Simulation summary

1. tetragonal Ta2MoCo (P4/mmm): BEEF-vdW (remark: without LO-TO splitting) ω_max(Γ) 248 1/cm
2. orthorhombic InGa6As5Sb2 (Imm2), biaxial ε∥ = -1%, (001) plane: DFT (PBEsol) (remark: without LO-TO splitting) ω_max(Γ) 263 1/cm
3. trigonal SiGe4C (P3m1), pressurized to 3 GPa: PET-OMat-S (machine-learned potential) (remark: without LO-TO splitting) ω_max(Γ) 627 1/cm
4. rhombohedral SrNiF6 (R-3m), pressurized to 16 GPa: PET-OMAD-S (machine-learned potential) (remark: without LO-TO splitting) ω_max(Γ) 687 1/cm
5. In4Se5S (Cm), +2.4% uniaxial strain along [010], other dimensions held: PET-OMat-S+D3(BJ) (machine-learned potential) (remark: without LO-TO splitting) ω_max(Γ) 276 1/cm
6. monoclinic In3GaP2Sb2 (C2/m), in the In3GaAs2Sb2 lattice: HSE06 hybrid DFT (remark: without LO-TO splitting) ω_max(Γ) 208 1/cm
7. trigonal Sc2InGaO6 (P-3m1), -3% [0001] uniaxial strain, lateral dimensions fixed: SG4 (remark: without LO-TO splitting) ω_max(Γ) 676 1/cm
8. rhombohedral InGa2BAs4 (R3m): r2SCAN meta-GGA (remark: without LO-TO splitting) ω_max(Γ) 630 1/cm